CrB-type zirconium monosilicide, Bi_Si defect, 1 out of 12 / OFR2 (remark: doubtful: it includes the strain energy of another functional's geometry) / substitution energy E_sub: 2.88 eV
Ga7P6As [R3m, rhombohedral], Ge_Ga defect (site 6 of 7), 1 out of 21 / PBEsol+D3(BJ) (remark: doubtful) / total spin magnetic moment of the cell: 0.000 μ_B / maximum local spin moment: 0.000 μ_B
HfZrSnS6, Bi substituting for Sn in a sheet, 1 in 4 / DFT-r2SCAN / work function φ: 6.87 eV
ordered TiBr0.5I2.5 [Amm2, orthorhombic] / rVV10 / mean density of states in a window of roughly ±0.4 eV centred on E_F: 0.806 states/eV per atom / maximum local spin moment: 0.011 μ_B
Ti2ZrMoSeS7 [Cm, monoclinic] / PBEsol+DMFT / maximum PM-phase persistent d-shell moment: 1.099 μ_B / maximum instantaneous local moment of a d shell: 2.030 μ_B
Pt2Cu3 [C2/m, monoclinic], neutral Vac_Cu defect (site 1 of 2), 30-site supercell, μ_Pt at the Pt-rich limit / DFT-PBEsol / defect formation energy: 1.27 eV
AgCrTe2(11-20) surface [R-3m, rhombohedral], 3.9 Å thick / DFT-r2SCAN / spin polarization near the Fermi level: 100 % / maximum local spin moment: 3.430 μ_B
ordered Sn0.4Si0.2Ge0.4 [P1, triclinic], neutral Sn_i defect, 30-atom simulation cell / HSEsol / mean density of states in a window of roughly ±0.4 eV centred on E_F: 0.124 states/eV per atom
MnIr5(0 1 0) surface [Cmmm, orthorhombic], 22.7 Å thick / DFT-HSE06 / total magnetic moment per atom: 0.39 μB per atom
Co2Pt(1 0 0) surface [Pnma, orthorhombic], 7.7 Å thick / PBEsol+DMFT / maximum PM-phase persistent d-shell moment: 1.593 μ_B / maximum instantaneous local moment of a d shell: 1.907 μ_B / quasiparticle mass enhancement factor m*/m_b: 3.578
KTlCl2(11-20) surface [R3m, rhombohedral], 6.5 Å thick / r2SCAN+SOC / EA: 2.01 eV
TaMo3S6Se2 [P-6m2, hexagonal] / r2SCAN+D3(BJ) / mean density of states in a window of roughly ±0.4 eV centred on E_F: 0.187 states/eV per atom
Pb3CdS2Se2 [R-3m], (11-20) surface, 6.2 Å film / DFT-HSE06 / ⟨d_NN⟩: 2.673 Å / film thickness t from the outermost nuclear positions: 4.391 Å / minimum interatomic distance: 2.382 Å
Ba4Rh2AuZn [P-6m2, hexagonal], neutral Zn_Au defect, 32-atom simulation cell, with respect to the elemental phases / MACE-MPA-0 (machine-learned potential) / defect formation energy: 0.13 eV
Mo3S3Se2Te [P1, triclinic], neutral Vac_Mo defect (next to 2 S, 2 Se and 2 Te), 36-atom simulation cell / r2SCAN+D3(BJ) / total spin magnetic moment of the cell: 1.999 μ_B / maximum local spin moment: 0.313 μ_B
Hf5Ru4In(1 1 0) surface [P4/mmm, tetragonal], 6.7 Å thick / DFT-PBEsol / computed E_gap: 0.00 eV